Computed values

PBE run on rhombohedral InGa₂AlO₆ (space group #146), R3-ordered, unlike-pair fraction 54% finished: atomic volume = 10.4 Å^3/atom